Compound  Symmetry  System  Method  Remark  Result  lab value
strontium hafnium sulfide (Sr2HfS4)  Pbam  neutral vacancy on the S sublattice (VS), S-rich  DFT-r2SCAN  -  defect formation enthalpy ΔH_f 4.18 eV  -
Gd3AlC  Pm-3m  (100) surface  DFT-r2SCAN  on the Gd2C side of (100), N next to Gd, H to C and Gd  dissociation barrier of adsorbed NH3 (r2SCAN) 0.51 eV; energy of the NH3 dissociation transition state with the r2SCAN functional -0.136 eV  -
Zn2Si2As3P  C2  -  DFT-r2SCAN  -  enthalpy of formation -0.31 eV per atom  -
beta-indium monoselenide  P6_3/mmc  Cu interstitial defect (Cu_i)  a hydrogen-like model (on r2SCAN+rVV10's band mass)  a hydrogen-like estimate  depth of the donor charge transition level from the CBM 0.02 eV; energy separation between the deepest defect level and the nearest band edge 0.02 eV  -
ScSbO4  P2/c  (11-1) slab  DFT-r2SCAN  -  valence band maximum below the vacuum level 7.35 eV  -
lutetium zirconium nitride (LuZrN2)  R-3m  -  the RPA on the rivals' mixture (on r2SCAN's orbitals)  -  energy above the mixture of competing phases (RPA) 14 meV/atom  -
Ba4Pd3 intermetallic  I-43d  -  DFT-r2SCAN  -  shear modulus μ 11 GPa; Young's modulus of elasticity 30 GPa  -
sodium gold silicide (NaAu2Si)  Pnma  (101) slab  DFT-r2SCAN  -  surface energy 0.49 J/m2  -
K2ZnSiTe4  I-42m  (201) slab  r2SCAN+rVV10  -  surface energy 0.40 J/m2  -
AgAuCd2 intermetallic  Fm-3m  -  DFT-r2SCAN  -  enthalpy of formation -0.16 eV per atom  -
TiTaN  P3m1  -  DFT-r2SCAN  -  crystallographic density D_x 10.52 g/cm³; energy relative to the most stable decomposition products 42 meV/atom; E_coh per atom 7.08 eV per atom; total density of states (TDOS) at E_F 0.26 per eV per atom  -
BaMgIn11 intermetallic  C2/m  -  r2SCAN+rVV10  -  bulk modulus B 42 GPa  -
Cu2Ga2Te3S  C2  Ni on the Cu site (NiCu)  r2SCAN+rVV10, against HSE06's band edges  -  energy separation between the deepest defect level and the nearest band edge 0.52 eV; depth of the donor charge transition level from the CBM 1.11 eV; acceptor level above the VBM 0.96 eV; classical energy barrier to non-radiative capture at the defect 1.32 eV; photon energy at the acceptor emission maximum 0.83 eV  -
sodium nickel titanium oxide (Na2NiTiO4)  P2/m  -  r2SCAN+U  -  cell volume per atom 10.5 A^3/atom  -
Zr8SnSi7O32  I-4  -  DFT-r2SCAN  -  crystallographic density D_x 5.34 g/cm³; energy relative to the most stable decomposition products 88 meV/atom; E_coh per atom 6.85 eV per atom  -
Zr2Ir intermetallic  I4/mcm  -  r2SCAN, harmonic  -  r2SCAN frequency of the lowest optical mode at Γ (negative values denote imaginary frequencies) 83 cm^-1; r2SCAN maximum zone-center phonon frequency without the nonanalytic correction 202 cm^-1; lowest r2SCAN vibrational frequency among modes that double the unit cell (negative for an imaginary mode) -52 cm^-1; softest unstable phonon frequency calculated with the r2SCAN functional (negative, or 0 if there is none) -52 cm^-1; maximum phonon frequency (r2SCAN) 239 cm^-1  -
Cr3MnAl2 intermetallic  P4mm  (001) slab  DFT-r2SCAN  -  r²SCAN adsorption energy E_ads of molecularly adsorbed H2 -0.10 eV  -
Cu3NbSe2S2  Cmm2  -  DFT-r2SCAN  -  bulk modulus B 41 GPa  -
Ti3Sn7O20  Cmmm  -  DFT-HSE06  -  cell volume per atom 11.5 A^3/atom  -
Sc7Ni3 intermetallic  P6_3mc  -  DFT-r2SCAN  -  enthalpy of formation -0.26 eV per atom  -
diamond-cubic germanium  Fd-3m  (211) slab  r2SCAN+rVV10  -  surface energy 1.39 J/m2  Ge (Fd-3m): surface energy 1.06 J/m² ({111} implied)
cesium platinum arsenide (Cs2PtAs2)  Cmcm  -  DFT-HSE06  -  calculated energy band gap 1.56 eV  -
zirconium titanium nitride (ZrTi7N8)  Fm-3m  (100) slab  the study of adsorption in HSE06+D4 (starting from r2SCAN's structures)  -  E_ads of CO (HSE06+D4) -0.83 eV  -
barium lutetium copper oxide (Ba2LuCuO4)  P4/mmm  (110) slab  DFT-r2SCAN  -  surface energy 0.78 J/m2  -
FePd4 intermetallic  P4/mmm  -  DFT-r2SCAN  -  maximum on-site magnetic moment 3.55 Bohr magnetons; magnetic polarization J 0.75 T; abs(P(E_F)) 59 %; energy advantage of parallel spin alignment over the best alternative arrangement 7 meV per magnetic atom  -
rock-salt magnesium sulfide  Fm-3m  -  G0W0@r2SCAN  -  smallest direct bandgap in single-shot GW (G₀W₀) with spin–orbit effects 5.69 eV; calculated difference between the direct and fundamental band gaps (G0W0+SOC) 0.92 eV  -
K2MgZnF6  P4/mmm  -  DD-r2SCANH with spin-orbit coupling  -  excess of the smallest direct bandgap over the fundamental bandgap at the DD-r2SCANH level 0.58 eV  -
ZrCuSiP  P4/nmm  (112) slab  DFT-r2SCAN  -  surface energy 1.55 J/m2  -
SnGe3  P-4m2  -  DFT-PBEsol  -  net magnetization 0.00 Bohr magnetons per atom  -
tetragonal zinc orthotitanate  -  -  a search for surface states (r2SCAN)  may differ on a face or cut of like energy  calculated extent of unoccupied surface states into the band gap 0.00 eV; calculated band gap narrowing due to occupied surface states 0.28 eV; calculated total extent of surface states into the band gap 0.28 eV  -
Mg2ZnSeS2  Cmc21  (010) surface  DFT-r2SCAN  -  surface energy 0.54 J/m2  -
Sc2ON  R-3m  -  r2SCAN+rVV10  -  crystallographic density D_x 4.49 g/cm³; E_coh per atom 6.86 eV per atom; total density of states (TDOS) at E_F 0.267 per eV per atom  -